* HfO₂(1̄11) (monoclinic, fluorinated, F coverage 18.3 nm⁻²), surface Hf atom (bonded to 4 F and 4 O; 2.2 Å below the adsorbate-free surface's top heavy atom) beside intact adsorbed AsH3, coverage 0.76 per nm²: r2SCAN+rVV10 (remark: the surface is metastable, as it has a lower form; a bond of the surface opens) minimum bond distance r_min(Hf–F) 1.90 Å, Hf-F bond length (max) 2.22 Å, minimum bond distance r_min(Hf–O) 2.10 Å, Hf-O bond length (max) 2.40 Å